Calculated properties

When monoclinic CuTi<sub>2</sub>O<sub>5</sub> (C2/c, No. 15) is calculated with r²SCAN+U, the net spin moment is 0.00 Bohr magnetons per atom.

We ran r2SCAN on hexagonal magnesium boronitride (P6<sub>3</sub>cm, No. 185) and found that its net spin moment is 0.00 Bohr magnetons per atom.